DFT results

| Formula | System | Theory | Remark | Result |
|---|---|---|---|---|
| amorphous oxide with a metal composition of In:Ga:Zn = 1:3:6 | O atom (bonded to 1 In, 1 Ga and 2 Zn at 1.87 to 2.15 Å), melt-quench model no. 8, without defects | r2SCAN | such values missed their lab check; a learned potential made the glass | ¹⁷O quadrupole coupling constant (C_Q) 2.58 MHz; quadrupolar asymmetry parameter ηQ 0.59 |
| amorphous In-Ga-Zn oxide (In:Ga:Zn = 4:1:1) | O atom (bonded to 4 In at 2.15 to 2.28 Å), defect-free, quenched sample 5 | r2SCAN | such values missed their lab check; a learned potential made the glass | ¹⁷O quadrupole coupling constant (C_Q) 1.99 MHz; quadrupolar asymmetry parameter ηQ 0.52 |
| amorphous indium-zinc oxide (5:1 In:Zn) | O atom (bonded to 3 In and 1 Zn; 3.58 Å from the defect) at an O vacancy (charge +2; the missing O was bonded to 3 In; nearest metals In at 1.9 Å, In at 2.1 Å, In at 3.0 Å, In at 3.6 Å and In at 3.7 Å) | r2SCAN | such values missed their lab check; a learned potential made the glass; includes a lasting rearrangement of the glass | ¹⁷O quadrupole coupling constant (C_Q) -2.81 MHz; quadrupolar asymmetry parameter ηQ 0.89 |
| amorphous oxide with a metal composition of In:Ga:Zn = 1:4:1 | O atom (bonded to 2 Ga and 1 Zn at 1.83 to 1.99 Å) (the higher in coupling of 2 such), melt-quench model no. 7, without defects | HSE06 on r²SCAN geometries | such values missed their lab check; a learned potential made the glass | ¹⁷O quadrupole coupling constant (C_Q) 6.47 MHz |
| amorphous Ga-Zn oxide (Ga:Zn = 5:1) | O atom (bonded to 2 Ga and 1 Zn; 3.14 Å from the defect) at an O vacancy holding one H (charge +1; as H on metal; the missing O was bonded to 3 Ga; nearest metals Ga at 1.8 Å, Ga at 1.8 Å, Ga at 2.0 Å, Zn at 2.9 Å and Ga at 3.0 Å) | HSE06 on r²SCAN geometries | such values missed their lab check; a learned potential made the glass | ¹⁷O quadrupole coupling constant (C_Q) 5.98 MHz |
| InGaZnO4 quenched into the amorphous state at 3 K ps⁻¹ | O atom (bonded to 1 In, 1 Ga and 1 Zn at 1.83 to 2.15 Å) (the higher in coupling of 2 such), melt-quench model no. 6, without defects | r2SCAN | such values missed their lab check; a learned potential made the glass | ¹⁷O quadrupole coupling constant (C_Q) 5.41 MHz; quadrupolar asymmetry parameter ηQ 0.58 |
| amorphous gallium-zinc oxide (1:1 Ga:Zn) | O atom (bonded to 2 Ga and 1 Zn; 3.69 Å from the defect) at interstitial H (charge -1; as H on metal; nearest metals Zn at 1.6 Å, Zn at 1.8 Å, Ga at 2.8 Å, Zn at 2.9 Å and Zn at 2.9 Å) | LAK on r²SCAN geometries | such values missed their lab check; a learned potential made the glass; usually not the lowest form at this charge | ¹⁷O quadrupole coupling constant (C_Q) 3.73 MHz |
| amorphous oxide with a metal composition of In:Ga:Zn = 3:2:1 | O atom (bonded to 1 In and 2 Ga; 3.27 Å from the defect) at interstitial H (charge -1; as a hydroxyl; nearest metals Ga at 2.3 Å, Zn at 2.6 Å, In at 2.7 Å, Ga at 2.7 Å and Ga at 3.0 Å) | HSE06 on r²SCAN geometries | such values missed their lab check; a learned potential made the glass; it may ionize in a larger cell; metals trap two of the electrons, and in HSE06 such forms are almost never as stable as charge +1 | ¹⁷O quadrupole coupling constant (C_Q) 5.40 MHz |
| amorphous indium-gallium oxide (1:2 In:Ga) | O atom (bonded to 2 In and 1 Ga at 1.89 to 2.11 Å), melt-quench model no. 3, without defects | r2SCAN | such values missed their lab check; a learned potential made the glass | ¹⁷O quadrupole coupling constant (C_Q) 3.22 MHz; quadrupolar asymmetry parameter ηQ 0.82 |
| amorphous oxide with a metal composition of In:Ga:Zn = 2:1:3 | O atom (bonded to 2 In and 2 Zn; 2.41 Å from the defect) at an O vacancy (charge +2; the missing O was bonded to 2 In and 1 Zn; nearest metals Zn at 2.1 Å, In at 2.4 Å, In at 2.8 Å, Zn at 3.1 Å and Zn at 3.1 Å) | HSE06 on r²SCAN geometries | such values missed their lab check; a learned potential made the glass; includes a lasting rearrangement of the glass | ¹⁷O quadrupole coupling constant (C_Q) 1.78 MHz |
| amorphous gallium-zinc oxide (2:1 Ga:Zn) | O atom (bonded to 2 Ga and 2 Zn; 3.51 Å from the defect) at an O vacancy with one H 3.0 Å away (charge -1; as H on metal; the missing O was bonded to 2 Ga and 2 Zn; the metals nearest to the vacant site are Ga at 1.1 Å, Ga at 1.7 Å, Zn at 2.5 Å, Ga at 3.2 Å and Zn at 3.4 Å) | LAK on r²SCAN geometries | such values missed their lab check; a learned potential made the glass; metals trap two of the electrons; includes a lasting rearrangement of the glass; the sign means little, as η is near 1 | ¹⁷O quadrupole coupling constant (C_Q) -2.23 MHz |
| amorphous indium-zinc oxide (2:1 In:Zn) | O atom (bonded to 3 In and 1 Zn; 2.84 Å from the defect) at an O vacancy (charge 0; the missing O was bonded to 2 In and 1 Zn; nearest metals In at 1.5 Å, In at 1.9 Å, Zn at 2.1 Å, Zn at 3.6 Å and In at 3.6 Å) | HSE06 on r²SCAN geometries | such values missed their lab check; a learned potential made the glass; includes a lasting rearrangement of the glass | ¹⁷O quadrupole coupling constant (C_Q) 2.81 MHz |
| amorphous In-Ga-Zn oxide (In:Ga:Zn = 3:1:1) | O atom (bonded to 4 In; 3.08 Å from the defect) at interstitial H (charge +1; as a hydroxyl; nearest metals In at 2.6 Å, Ga at 2.7 Å, In at 2.7 Å, In at 2.8 Å and In at 2.8 Å) | LAK on r²SCAN geometries | such values missed their lab check; a learned potential made the glass; the sign means little, as η is near 1 | ¹⁷O quadrupole coupling constant (C_Q) -1.23 MHz |
| amorphous indium-gallium oxide (3:1 In:Ga) | O atom (bonded to 3 In; 3.87 Å from the defect) at an O vacancy (charge +2; the missing O was bonded to 3 In and 1 Ga; nearest metals In at 2.0 Å, In at 2.0 Å, Ga at 2.2 Å, In at 2.6 Å and Ga at 3.7 Å) | HSE06 on r²SCAN geometries | such values missed their lab check; a learned potential made the glass | ¹⁷O quadrupole coupling constant (C_Q) 5.22 MHz |
| amorphous gallium-zinc oxide (1:5 Ga:Zn) | O atom (bonded to 1 Ga and 3 Zn at 1.85 to 2.11 Å), melt-quench model no. 3, without defects | HSE06 on r²SCAN geometries | such values missed their lab check; a learned potential made the glass | ¹⁷O quadrupole coupling constant (C_Q) -3.04 MHz |
| amorphous indium-zinc oxide (1:2 In:Zn) | O atom (bonded to 4 In at 2.06 to 2.25 Å), melt-quench model no. 6, without defects | r2SCAN | such values missed their lab check; a learned potential made the glass | ¹⁷O quadrupole coupling constant (C_Q) -2.82 MHz; quadrupolar asymmetry parameter ηQ 0.79 |
| amorphous oxide with a metal composition of In:Ga:Zn = 1:1:2 | O atom (bonded to 1 In and 3 Zn at 1.90 to 2.58 Å), melt-quench model no. 7, without defects | r2SCAN | such values missed their lab check; a learned potential made the glass | ¹⁷O quadrupole coupling constant (C_Q) 1.77 MHz; quadrupolar asymmetry parameter ηQ 0.17 |
| amorphous oxide with a metal composition of In:Ga:Zn = 10:1:1 | O atom (bonded to 4 In at 2.09 to 2.30 Å) (the lower in coupling of 2 such), melt-quench model no. 6, without defects | HSE06 on r²SCAN geometries | such values missed their lab check; a learned potential made the glass | ¹⁷O quadrupole coupling constant (C_Q) 2.01 MHz |
| amorphous oxide with a metal composition of In:Ga:Zn = 1:1:4 | O atom (bonded to 1 In, 1 Ga and 1 Zn at 1.85 to 2.11 Å), melt-quench model no. 5, without defects | HSE06 on r²SCAN geometries | such values missed their lab check; a learned potential made the glass | ¹⁷O quadrupole coupling constant (C_Q) 5.01 MHz |
| amorphous In2O3 | O atom (bonded to 4 In at 2.13 to 2.37 Å), defect-free, quenched sample 6 | r2SCAN | such values missed their lab check; a learned potential made the glass | ¹⁷O quadrupole coupling constant (C_Q) -2.32 MHz; quadrupolar asymmetry parameter ηQ 0.76 |
| amorphous indium-gallium oxide (1:1 In:Ga) | O atom (bonded to 1 In and 2 Ga; 3.54 Å from the defect) at an O vacancy with one H 4.3 Å away (charge -1; as H on metal; the missing O was bonded to 1 In and 2 Ga; the metals nearest to the vacant site are Ga at 1.6 Å, Ga at 1.7 Å, In at 1.8 Å, Ga at 2.7 Å and Ga at 4.2 Å) | r2SCAN | such values missed their lab check; a learned potential made the glass; metals trap two of the electrons, and in HSE06 such forms are almost never as stable as charge +1 | ¹⁷O quadrupole coupling constant (C_Q) 5.69 MHz; quadrupolar asymmetry parameter ηQ 0.28 |
| amorphous oxide with a metal composition of In:Ga:Zn = 5:1:6 | O atom (bonded to 1 In, 1 Ga and 1 Zn; 3.77 Å from the defect) at an O vacancy (charge 0; the missing O was bonded to 2 In and 2 Zn; nearest metals In at 1.8 Å, In at 1.9 Å, Zn at 2.0 Å, Zn at 2.6 Å and Ga at 3.7 Å) | LAK on r²SCAN geometries | such values missed their lab check; a learned potential made the glass | ¹⁷O quadrupole coupling constant (C_Q) 3.59 MHz |
| amorphous oxide with a metal composition of In:Ga:Zn = 2:3:1 | O atom (bonded to 2 In and 1 Ga; to 2 In and 2 Ga without the defect; 2.44 Å from the defect) at an O vacancy holding two H (charge 0; as two H on metals; the missing O was bonded to 2 In and 2 Ga; nearest metals Ga at 2.2 Å, In at 2.3 Å, In at 2.4 Å, Ga at 2.5 Å and In at 3.4 Å) | LAK on r²SCAN geometries | such values missed their lab check; a learned potential made the glass; the sign means little, as η is near 1 | ¹⁷O quadrupole coupling constant (C_Q) -3.44 MHz |
| amorphous indium-gallium oxide (2:1 In:Ga) | O atom (bonded to 2 In and 1 Ga; 3.01 Å from the defect) at an O vacancy holding one H (charge +1; as H on metal; the missing O was bonded to 2 In and 2 Ga; nearest metals Ga at 1.8 Å, Ga at 2.6 Å, In at 2.7 Å, Ga at 3.5 Å and Ga at 3.5 Å) | HSE06 on r²SCAN geometries | such values missed their lab check; a learned potential made the glass; includes a lasting rearrangement of the glass | ¹⁷O quadrupole coupling constant (C_Q) 6.13 MHz |
| amorphous gallium-zinc oxide (1:2 Ga:Zn) | O atom (bonded to 2 Ga and 1 Zn; 2.46 Å from the defect) at an O vacancy with one H 3.9 Å away (charge -1; as H on metal; the missing O was bonded to 1 Ga and 3 Zn; the metals nearest to the vacant site are Zn at 1.5 Å, Zn at 1.6 Å, Zn at 1.8 Å, Zn at 2.0 Å and Zn at 3.3 Å) | LAK on r²SCAN geometries | such values missed their lab check; a learned potential made the glass; metals trap two of the electrons, and in HSE06 such forms are almost never as stable as charge +1 | ¹⁷O quadrupole coupling constant (C_Q) -4.30 MHz |
| amorphous In-Ga-Zn oxide (In:Ga:Zn = 3:1:2) | O atom (bonded to 2 In, 1 Ga and 1 Zn; 3.99 Å from the defect) at interstitial H (charge +1; as a hydroxyl; nearest metals Zn at 2.4 Å, In at 2.5 Å, Zn at 2.7 Å, In at 2.8 Å and Ga at 2.8 Å) | r2SCAN | such values missed their lab check; a learned potential made the glass; the sign means little, as η is near 1 | ¹⁷O quadrupole coupling constant (C_Q) 2.24 MHz; quadrupolar asymmetry parameter ηQ 0.99 |
| amorphous oxide with a metal composition of In:Ga:Zn = 1:2:1 | O atom (neighbours Ga at 1.85 Å (which has 4 O), Ga at 2.08 Å (5 O), In at 2.12 Å (5 O); 2.16 Å from the defect) at an O vacancy (charge +2; the missing O was bonded to 1 In and 3 Ga; nearest metals In at 2.0 Å, Ga at 2.3 Å, Ga at 2.3 Å, Ga at 2.6 Å and Ga at 3.4 Å) | r2SCAN | such values missed their lab check; a learned potential made the glass; includes a lasting rearrangement of the glass | ¹⁷O quadrupole coupling constant (C_Q) 4.54 MHz; quadrupolar asymmetry parameter ηQ 0.47 |
| amorphous oxide with a metal composition of In:Ga:Zn = 5:1:3 | O atom (bonded to 3 In and 1 Ga; 3.45 Å from the defect) at an O vacancy holding one H (charge +1; as H on metal; the missing O was bonded to 2 In and 2 Zn; nearest metals In at 1.9 Å, Zn at 2.0 Å, Zn at 2.4 Å, In at 2.6 Å and Ga at 3.5 Å) | HSE06 on r²SCAN geometries | such values missed their lab check; a learned potential made the glass | ¹⁷O quadrupole coupling constant (C_Q) -3.17 MHz |
| amorphous indium-gallium oxide (1:5 In:Ga) | O atom (bonded to 1 In and 2 Ga; 2.82 Å from the defect) at an O vacancy (charge 0; the missing O was bonded to 1 In and 2 Ga; nearest metals In at 1.4 Å, Ga at 1.5 Å, Ga at 2.5 Å, In at 3.4 Å and Ga at 3.6 Å) | LAK on r²SCAN geometries | such values missed their lab check; a learned potential made the glass | ¹⁷O quadrupole coupling constant (C_Q) 4.65 MHz |
| amorphous In-Ga-Zn oxide (In:Ga:Zn = 1:3:2) | O atom (bonded to 1 Ga and 3 Zn; 3.45 Å from the defect) at an O vacancy (charge +2; the missing O was bonded to 2 Ga and 1 Zn; nearest metals Ga at 2.0 Å, Zn at 2.2 Å, Ga at 2.2 Å, Ga at 2.9 Å and Ga at 2.9 Å) | r2SCAN | such values missed their lab check; a learned potential made the glass | ¹⁷O quadrupole coupling constant (C_Q) 4.56 MHz; quadrupolar asymmetry parameter ηQ 0.46 |
| amorphous indium-zinc oxide (1:5 In:Zn) | O atom (bonded to 3 Zn; 3.19 Å from the defect) at an O vacancy with one H 2.2 Å away (charge -1; as H on metal; the missing O was bonded to 4 Zn; the metals nearest to the vacant site are Zn at 1.6 Å, Zn at 1.6 Å, Zn at 1.9 Å, Zn at 2.3 Å and Zn at 3.4 Å) | r2SCAN | such values missed their lab check; a learned potential made the glass; it may ionize in a larger cell; metals trap two of the electrons, and in HSE06 such forms are almost never as stable as charge +1 | ¹⁷O quadrupole coupling constant (C_Q) 4.78 MHz; quadrupolar asymmetry parameter ηQ 0.48 |
| amorphous indium-zinc oxide (1:1 In:Zn) | O atom (bonded to 3 In and 1 Zn; 3.56 Å from the defect) at an O vacancy with one H 2.0 Å away (charge -1; as H on metal; the missing O was bonded to 3 In and 1 Zn; the metals nearest to the vacant site are Zn at 1.5 Å, In at 2.0 Å, In at 2.3 Å, In at 2.8 Å and In at 3.0 Å) | HSE06 on r²SCAN geometries | such values missed their lab check; a learned potential made the glass; it may ionize in a larger cell; metals trap two of the electrons, and in HSE06 such forms are almost never as stable as charge +1; the sign means little, as η is near 1 | ¹⁷O quadrupole coupling constant (C_Q) 1.60 MHz |